Computed values

| compound | system | functional | remark | result |
|---|---|---|---|---|
| thiophene adsorbed on bare Co(0001) | molecular adsorbate, areal density 1.19 nm⁻² | rev-vdW-DF2 | at best metastable, as a reacted form is lower in r2SCAN+rVV10 | length of the shortest adsorbate-to-surface S-Co bond 2.23 Å |
| [MoOF5(OH)]2- + HF = [MoOF6]2- + H2O (aqueous) | - | ωB97M-V/SMD//B3LYP-D4 with 12 explicit outer waters | not checked against measurements, and ωB97M-V/SMD's mean absolute error on binding constants is 1.8 log units | log_10 K (25 °C) 6.1; standard reaction Gibbs energy at 25 °C -34.6 kJ/mol |